Simulation summary

Task: estimate the HSE06 result for NiIr2Se4 [C2/m] (-2.4% uniaxial strain along [001], other dimensions held).
Answer: density of states within about 0.2 eV of the Fermi energy 0.441 states/eV per atom

Task: estimate the rSCAN result for Co3Ag4Cu intermetallic [No. 10].
Answer: density of states within about 0.2 eV of the Fermi energy 0.529 states/eV per atom, spin polarisation in the vicinity of the Fermi level -45.95 % and maximum local spin moment 2.050 μB

Q: What does PBEsol give for B2 IrAl [Pm-3m] (+1.5% biaxial strain in the (111) plane, other dimensions held)?
A: The density of states within about 0.2 eV of the Fermi energy is 0.362 states/eV per atom, the elastic strain energy is 10.70 meV atom⁻¹ and the average in-plane stress (σ_xx + σ_yy)/2 (tensile > 0) is 8.168 GPa.

Task: estimate the HSE06 result for NbSbTe [No. 129] (using the PuSbTe cell parameters).
Answer: density of states within about 0.2 eV of the Fermi energy 0.534 states/eV per atom